Computed values

Formula  Symmetry  System  Functional  Remark  VBM depth below vacuum [eV]
CaK2Br4  C2/m  (100) facet, film 12.2 angstroms in thickness  DFT (PBEsol)  -  6.12
Sn2Ge3SeTe4  Imm2  (100) surface, 6.3 Å film  r2SCAN meta-GGA  -  4.60
CuMgAs  -  thin film exposing the (11-20) face, ~8 Å thick, indexed on the ordered crystal's axes, outermost Mg replaced by Zn  HSE06 hybrid DFT  -  4.77
PtNaCsAs2  Cmcm  (100) facet, film 13.6 angstroms in thickness  HISS  -  3.49
CdI2 (cadmium iodide)  -  mercury replacing cadmium (Hg_Cd) in a sheet, sublattice concentration 1/16  optPBE-vdW  -  6.50
Pb3Sn2S5  C2/m  (010) surface, 8.2 Å film  HSE06 hybrid DFT  -  4.75
ordered Zr0.5Ti0.5O2  -  thin film exposing the (110) face, ~7 Å thick ({100} of the parent tetragonal lattice)  HSE06 hybrid DFT  -  8.60
ordered Sn0.8Ge0.2Te  R-3m  (11-20) facet, film 6.6 angstroms in thickness  mBEEF  doubtful: the cells may differ in a second way, such as a distortion that only some of them made, so their differences needn't come from the stated change  4.69
PdCs2H2  Pnnm  (001) facet, film 10.8 angstroms in thickness  r2SCAN meta-GGA  -  2.85
Mo2SSe2Te  -  free-standing 2D crystal  HISS  doubtful  5.97
WSTe  -  sheet  rev-vdW-DF2  -  5.03
LaAuS2  Pmma  (001) surface, 5.8 Å film  DFT (PBEsol)  -  4.23
ZnCd4Se2Te3  Imm2  (010) facet, film 4.4 angstroms in thickness  r2SCAN meta-GGA  -  5.61
HfS2 (hafnium disulfide)  -  tellurium replacing sulfur (Te_S) in a sheet, sublattice concentration 1/24  HISS  -  7.17
SrCaNI  R-3m  (11-20) surface, 3.9 Å film  HISS  -  3.85
FeIn2S4  I-42m  (101) surface, 4.9 Å film  r2SCAN meta-GGA  -  5.22
GaIn5P6  C2  (100) facet, film 18.5 angstroms in thickness  r2SCAN+D3(BJ)  -  5.36
InGaS2  Cm  sheet, 1 layer  HSE06+D3  doubtful  6.03
Ba3Pd2Ge4  C2/m  (110) surface, 4.0 Å film  HSE12s  -  2.64
AlCdCuTe3  Cm  (010) facet, film 8.7 angstroms in thickness  HISS  -  5.85
Tl2Li3Br5  C2/m  (010) facet, film 4.2 angstroms in thickness  DFT-LDA  -  6.47
GaAlSe3  -  sheet  HSE12s  -  6.92
HgGeSe  Pmn21  (110) surface, 13.3 Å film  r2SCAN meta-GGA  -  4.77
MnCaF6  C2/m  (010) facet, film 8.6 angstroms in thickness  vdW-DF-cx  -  6.45